According to r2SCAN, K2NaTlF6 in Fm-3m has a d_NN(Tl–F) of 2.15 Å, a d_NN(Na–F) of 2.20 Å and a d_NN(K–F) of 3.07 Å.

At the r2SCAN level, TiPt5Ga in P4/mmm, no. 123 shows a SC transition temperature (mu star = 0.10) of 0.00 K and a SC transition temperature (mu star = 0.16) of 0.00 K.

At the HSE06 + SOC level, Ba3Sb2O in Pbam, no. 55 shows a σ_aa/τ at zero doping and T = 600 K of 0.00087 ×10¹⁸ per Ω m s, a σ_aa/τ at zero doping and T = 900 K of 0.029 ×10¹⁸ per Ω m s, a b-axis electrical conductivity per relaxation time σ/τ of the undoped material at 600 K of 0.0020 ×10¹⁸ per Ω m s, a b-axis electrical conductivity per relaxation time σ/τ of the undoped material at 900 K of 0.055 ×10¹⁸ per Ω m s, an undoped electrical conductivity over relaxation time along the c axis at 600 K of 0.0018 ×10¹⁸ per Ω m s and an undoped electrical conductivity over relaxation time along the c axis at 900 K of 0.056 ×10¹⁸ per Ω m s.

According to HSE06, Cs2Te in Pnma, no. 62 has an electronic contribution to the dielectric constant of 4.05, a refractive index of 2.01, an optical anisotropy Δn of 0.052, a sub-bandgap reflectance of 0.113 and an electronic polarizability of 17.5 Å³ per formula unit.